First-principles data

amorphous 1:3:2 indium-gallium-zinc oxide, O atom (bonded to 3 Ga; 3.04 Å from the defect) at an O vacancy (charge 0; the missing O was bonded to 2 Ga and 1 Zn; nearest metals Ga at 1.5 Å, Ga at 1.5 Å, Zn at 2.0 Å, Ga at 2.9 Å and Zn at 3.5 Å) by LAK on r²SCAN geometries (remark: such values missed their lab check; a learned potential made the glass) → NQCC C_Q for ¹⁷O 5.46 MHz
diamond (carbon), O<sub>C</sub>-N<sub>C</sub> complex, charge 0, spin 1/2, about Cs symmetry, nucleus: C with 4 C at 1.49 to 1.55 Å, 1.49 Å from the atom with the most spin by r²SCAN on HSE06 geometries → site spin magnetisation (Voronoi-cell integration) -0.010 electrons
amorphous 1:4:1 indium-gallium-zinc oxide, O atom (of a hydroxyl; neighbours Zn at 2.01 Å (which has 4 O), Ga at 2.01 Å (5 O); H at 0.966 Å; 0.97 Å from the defect) at interstitial H (charge +1; as a hydroxyl; nearest metals Ga at 2.4 Å, Ga at 2.4 Å, Zn at 2.4 Å, Ga at 2.8 Å and Zn at 3.1 Å) by LAK with a full core hole on r²SCAN geometries (remark: such values missed their lab check; a learned potential made the glass) → E<sub>onset</sub>(with defect) − E<sub>onset</sub>(without defect) for the same atom's O K-edge absorption 2.13 eV, centre-of-gravity shift of the O K-edge absorption spectrum with respect to the same atom in the defect-free cell 0.97 eV
3C-gallium(III) phosphide, point defect Ag<sub>Ga</sub>, best-case growth conditions for incorporation, μ_Ag = 0 eV and μ_Ga = -0.97 eV with the elemental standard states as zero by r²SCAN with HSE06 band edges + a polaron self-interaction correction (remark: not checked against measurements) → defect formation energy of the -1 charge state for E<sub>F</sub> at the valence band edge 2.57 eV, midgap formation energy 1.44 eV
rutile titania [#136], point defect Hg<sub>Ti</sub>, M<sub>tot</sub> = 1 μ_B at q = +1, M<sub>tot</sub> = 0 μ_B at q = 0 by DD-r²SCAN (remark: one charge is never the lowest (negative U); depends on the cell's size) → mass-weighted lattice relaxation ΔQ between the +1 and 0 charge states 2.11 amu^½ Å, largest atomic displacement between the +1 and 0 charge states 0.14 Å
[Au(HSO<sub>4</sub>)(H<sub>2</sub>O)<sub>3</sub>]2+ cation in aqueous media, square planar, singlet, ligand bound by 1 sulfuryl O, protonated at sulfuryl O; ligand, in any protonation state: sulfate by B3LYP-D4/C-PCM with no outer waters → sulfuryl O–Au bond distance 1.990 Å, shortest Au–O(aqua) bond length 2.009 Å, d<sub>max</sub>(Au–OH2) 2.029 Å
monoclinic hafnium dioxide, Ta<sub>Hf</sub>-S<sub>O</sub> complex, charge 0, spin 1/2, on the O site with 3 Hf at a mean 2.08 Å, about C1 symmetry, nucleus: Ta with 6 O at 2.08 to 2.21 Å and 1 S at 2.32 Å, part of the defect and with the most spin by HSE06 (remark: transition-metal guests' couplings missed their lab check; the orbital term is left out, and may be large; the isotropic part lacks core polarization; in a test radical the isotropic part was over 25% off the all-electron value) → anisotropic hf constant b(¹⁸¹Ta) (defined by A∥ = a + 2b) -57.8 MHz
isolated Al adatom at an Ta-alloyed B-type step edge on Al(111) (Ta in alternate edge sites) by PBEsol (remark: the same calculation in r2SCAN+rVV10 missed its lab check on barriers; the added element's arrangement is assumed) → E<sub>d</sub> on the upper terrace (hop mechanism) 0.005 eV, hopping activation energy along the base of the step 0.489 eV, downhill hopping barrier across the step, from the upper edge 0.214 eV, excess energy of the hop-down transition state over the terrace-hop transition state -0.128 eV, step-descent barrier by exchange, from the upper step edge 0.112 eV, excess energy of the exchange-descent transition state over the terrace-diffusion transition state -0.230 eV